Task: estimate the PBEsol result for a (010)-oriented HfO₂ surface (space group P2₁2₁2) (slab thickness = 10.3 Å).
Answer: average nearest-neighbor distance 2.007 Å, film thickness measured between the outermost atomic centers 9.848 Å and smallest interatomic separation 1.919 Å

Task: estimate the PBE result for the (010) surface of NbW2Mo2 (space group Cm) (6.8 Å film).
Answer: average nearest-neighbor distance 2.689 Å, film thickness measured between the outermost atomic centers 4.552 Å and smallest interatomic separation 2.668 Å

Task: estimate the PBE result for a (0001)-oriented Cu₃Sn surface (space group P6₃/mmc) (slab thickness = 8.6 Å).
Answer: average nearest-neighbor distance 2.641 Å, film thickness measured between the outermost atomic centers 6.839 Å and smallest interatomic separation 2.585 Å

Q: What does PBE give for a (001)-oriented MnFe₂Co₂ surface (space group C2/m) (slab thickness = 4.5 Å)?
A: The average nearest-neighbor distance is 2.372 Å, the film thickness measured between the outermost atomic centers is 3.371 Å and the smallest interatomic separation is 2.346 Å.

Task: estimate the PBE result for a (110)-oriented MnCo₃ surface (space group Pmmm) (slab thickness = 4.0 Å) (remark: doubtful: the cells may differ in a second way, such as a distortion that only some of them made, so their differences needn't come from the stated change).
Answer: average nearest-neighbor distance 2.381 Å, film thickness measured between the outermost atomic centers 3.214 Å and smallest interatomic separation 2.331 Å

Task: estimate the PBEsol result for the (001) surface of rock-salt ZrN (space group Fm-3m) (15.9 Å film).
Answer: average nearest-neighbor distance 2.234 Å, film thickness measured between the outermost atomic centers 13.75 Å and smallest interatomic separation 2.143 Å

Task: estimate the r2SCAN result for the (100) surface of In5P3Sb2 (space group Imm2) (4.3 Å film).
Answer: average nearest-neighbor distance 2.558 Å, film thickness measured between the outermost atomic centers 3.242 Å and smallest interatomic separation 2.489 Å

Task: estimate the PBE result for a (010)-oriented CoCuGaAs surface (space group Pmn2₁) (slab thickness = 11.5 Å).
Answer: average nearest-neighbor distance 2.396 Å, film thickness measured between the outermost atomic centers 11.01 Å and smallest interatomic separation 2.273 Å

Task: estimate the r2SCAN result for the (110) surface of CuInTe2 (space group I-42d) (8.9 Å film).
Answer: average nearest-neighbor distance 2.597 Å, film thickness measured between the outermost atomic centers 7.059 Å and smallest interatomic separation 2.497 Å

Task: estimate the PBE result for a (110)-oriented MoSi2-type Ti₂Zn surface (space group I4/mmm) (slab thickness = 10.6 Å).
Answer: average nearest-neighbor distance 2.723 Å, film thickness measured between the outermost atomic centers 8.654 Å and smallest interatomic separation 2.697 Å

Q: What does PBE give for a (100)-oriented ordered Zr₀.₅Ti₀.₅Si surface (space group Pmn2₁) (slab thickness = 5.6 Å)?
A: The average nearest-neighbor distance is 2.504 Å, the film thickness measured between the outermost atomic centers is 3.919 Å and the smallest interatomic separation is 2.397 Å.

Task: estimate the r2SCAN result for a (100)-oriented CsCrCl₃ surface (space group C2/m) (slab thickness = 12.4 Å) (remark: not the ground state).
Answer: average nearest-neighbor distance 2.631 Å, film thickness measured between the outermost atomic centers 10.40 Å and smallest interatomic separation 2.374 Å